DFT results

- clean molybdenum (110) surface, tetrakis(dimethylamido)molybdenum adsorbed on a full inhibitor layer of acetylacetone (enol) (bound by Hacac → C5H7O2* + ½ H2; 3.3 per nm²), 1.54 nm² of surface per supercell: rev-vdW-DF2//r2SCAN+rVV10 (remark: not checked against measurements) non-dissociative adsorption energy (negative if bound) -0.62 eV
- α-quartz SiO2 in P3221, #154, Hf_Si–F_i complex, charge -1, atom: O with 1 Si at 1.58 Å and 1 Hf at 1.97 Å, 2.0 Å from the defect: r²SCAN ground-state Bader charge of O -1.46 e, O Bader charge variation ΔQ with respect to the perfect lattice 0.16 e
- WC in P-6m2, free-standing 0.61 nm diameter [0001] nanowire, 8 atoms per repeat, as W4C4: r²SCAN proportion of bulk bonds up to 2.64 Å long missing from the unrelaxed as-cut structure 33 %, proportion of under-coordinated atoms in the unrelaxed, as-cut geometry 75 %
- β-Si3N4, point defect Se_N, N site with 3 Si ligands, mean bond length 1.73 Å, net spin moment 1 μB when the charge is 0 and 0 μB when it is -1: HSE (remark: one charge is never the lowest (negative U); such values missed their lab check) reorganisation energy λ for q = 0, starting at the q = -1 equilibrium geometry 1.26 eV, Huang–Rhys factor for lattice relaxation after the charge-state change -1 → 0, evaluated in charge state 0 27, accepting-mode phonon energy ħΩ for charge state 0, along the 0/-1 configuration coordinate 41 meV, reorganisation energy λ for q = -1, starting at the q = 0 equilibrium geometry 1.38 eV, Huang–Rhys factor for lattice relaxation after the charge-state change 0 → -1, evaluated in charge state -1 27, accepting-mode phonon energy ħΩ for charge state -1, along the 0/-1 configuration coordinate 46 meV
- amorphous In-Ga-Zn-O (In:Ga:Zn = 2:1:1), O atom (bonded to 2 In and 2 Zn at 1.94 to 2.12 Å), pristine, quenched model 4: LAK on r2SCAN geometries (remark: such values missed their lab check; a learned potential made the glass) ¹⁷O quadrupole coupling constant (C_Q) -2.38 MHz
- amorphous In-Ga-Zn oxide (In:Ga:Zn = 1:1:4), Zn atom (bonded to 4 O; 3.64 Å from the defect) at an O vacancy holding one H (charge -1; as H on metal; the missing O was bonded to 1 Ga and 2 Zn; nearest metals Ga at 1.9 Å, Zn at 2.0 Å, Zn at 2.5 Å, Zn at 3.5 Å and Zn at 3.6 Å): LAK on r2SCAN geometries (remark: such values missed their lab check; a learned potential made the glass; metals trap two of the electrons, and in HSE06 such forms are almost never as stable as charge +1; includes a lasting rearrangement of the glass) nuclear quadrupole coupling constant C_Q of ⁶⁷Zn -9.8 MHz
- Ag16Ca6N in Im-3m, #229, r²SCAN geometry: LAK Sharvin conductance per unit area through the (001) plane 0.306 ×10¹⁵ S/m², Sharvin conductance per unit area through the (110) plane 0.297 ×10¹⁵ S/m², Sharvin conductance per unit area through the (111) plane 0.300 ×10¹⁵ S/m²
- amorphous In-Al-Zn oxide (In:Al:Zn = 3:1:2): r²SCAN (remark: a learned potential made the glass; not checked against measurements) proportion of Al atoms with CN = 4 86 %, proportion of Al atoms with CN = 5 12 %, proportion of Al atoms with CN = 6 2 %
- a 5-atom Co cluster on θ-TaN(0001), with a full layer of NH in the places of the next N, lowest form found, unreacted with the surface: r2SCAN+rVV10 (remark: this method missed its lab check; rests on an intact structure that is metastable against reacting with the surface; the program warned about an electronic state; the slab's magnetism may be an artefact; an idealized termination) cluster binding energy per atom vs. separated adatoms on the surface (positive = bound) -0.09 eV, energy to remove one atom from the cluster as an isolated adatom -0.52 eV, per-atom atomisation energy of the adsorbed cluster into gas-phase atoms, leaving the clean slab 2.87 eV, fragmentation energy into adsorbed clusters of 3 and 2 atoms -0.31 eV
- a-Al2O3 slab with 7.2 surface OH per nm², (dimethylamino)dimethyl(octyl)silane adsorbed, 2.22 nm² of surface per supercell: transition-state theory on ωB97M-V//r2SCAN+rVV10 (remark: not checked against measurements; crowded by its periodic images; one patch of a glass that a learned potential made; the slab has a lower form) Arrhenius Ea for molecular desorption at 250 °C 1.80 eV, log10 of the molecular desorption rate constant in s⁻¹ at 150 °C 1.2, log10 of the molecular desorption rate constant in s⁻¹ at 250 °C 5.3, log10 of the molecular desorption rate constant in s⁻¹ at 350 °C 8.0, log10 of the molecular desorption rate constant in s⁻¹ at 450 °C 10.0
- clean AlN (10-10) facet, neutral C atom on N's site, slab model with a 1.23 nm² lateral cell: rev-vdW-DF2//r2SCAN+rVV10 (remark: r2SCAN+rVV10 missed its lab check) E(top layer) − E(layer 6) -0.68 eV, segregation energy from the 6th to the 2nd atomic layer, negative if favorable -0.52 eV, total-energy difference E_3rd layer − E_6th layer -0.20 eV, E(layer 4) − E(layer 6) -0.10 eV
- InGaZnO4 in P2/m, N on O's site next to a vacancy of O, Ga and Zn ordered in rows, charge -1, C1 symmetry, atom: the defect's N, with 2 Ga and 2 Zn as neighbours: r²SCAN single-atom spring constant k_max along the stiffest direction with all other atoms clamped 26.3 eV/Å², middle eigenvalue of the on-site force-constant matrix with all other atoms held fixed 19.4 eV/Å², on-site force constant along the softest direction (all other atoms fixed) 12.1 eV/Å²
- magnesium-doped ZrO2 in the polar Pca2_1 phase, Mg on 3.12% of cation sites with compensating V_O on 1.56% of O sites, lattice-matched to the polar phase's (001) plane under +3% biaxial strain, own minimum-energy orientation, cation disorder from a single Zr31MgO63 SQS: r²SCAN (remark: not checked against measurements) calculated VBM–CBM gap (counting any defect levels) 4.14 eV
- layered hexagonal polymorph of GaN with its layers kept planar, epitaxially strained to the (0001) plane of the wurtzite phase at -1% biaxial strain: r2SCAN+rVV10 (remark: not checked against measurements) a 3.145 Å, c lattice parameter 5.167 Å
- adatom of carbon on the NiAl(110) surface terminated by a mixed aluminum–nickel layer, 1.4 C atoms per nm², energetically preferred site: rev-vdW-DF2 largest atomic displacement in the host lattice 0.35 Å, lattice distortion energy of the host 0.46 eV
- first transition structure for scission of the Ge-O bond of Ge(OGeH3)(OH)2-OGeH3, a molecular model of GeO2, by the F⁻ ion in water, 3 further explicit waters, etchant at 1 mol/L, associative path; at this point: Ge-F forms: B3LYP-D4/C-PCM germanium–oxygen separation along the bond to the leaving group 1.764 Å, imaginary frequency magnitude 80 cm^-1, germanium–fluorine separation along the forming bond 2.552 Å, angle between the forming bond and the leaving-group bond 83 degrees